ScHf4Ir2Cu3Sn5 in C2
functional: r2SCAN meta-GGA
density: 10.52 g/cm3
E_hull (compound itself excluded from the hull): -57 meV per atom
E_coh per atom: 5.39 eV per atom

Zr6PtCd in F4_132
functional: r2SCAN meta-GGA
density: 8.39 g/cm3
E_hull (compound itself excluded from the hull): 9 meV per atom
E_coh per atom: 5.47 eV per atom
density of states at the Fermi level: 0.96 per eV per atom

Cu2S3 in C2
functional: r2SCAN+rVV10
density: 4.67 g/cm3
E_hull (compound itself excluded from the hull): 163 meV per atom
E_coh per atom: 3.58 eV per atom

RbKNb2O6 in P4mm
functional: r2SCAN meta-GGA
density: 5.05 g/cm3
E_hull (compound itself excluded from the hull): 19 meV per atom
E_coh per atom: 5.88 eV per atom

Cu11Mg2BeInSn5Te20 in I-4
functional: r2SCAN meta-GGA
density: 5.74 g/cm3
E_hull (compound itself excluded from the hull): 25 meV per atom
E_coh per atom: 3.13 eV per atom
density of states at the Fermi level: 0.06 per eV per atom

Mg5Pd6Bi in P4/mmm
functional: r2SCAN meta-GGA
density: 8.06 g/cm3
E_hull (compound itself excluded from the hull): 27 meV per atom
E_coh per atom: 3.57 eV per atom
density of states at the Fermi level: 0.34 per eV per atom

Rb4Y2ZnHfO8 in Cmce
functional: r2SCAN+rVV10
density: 5.88 g/cm3
E_hull (compound itself excluded from the hull): 62 meV per atom
E_coh per atom: 5.38 eV per atom

(N2O)(CF4)2(PF5)5 in R3m
functional: r2SCAN+rVV10
density: 2.43 g/cm3
E_hull (compound itself excluded from the hull): 29 meV per atom
E_coh per atom: 4.17 eV per atom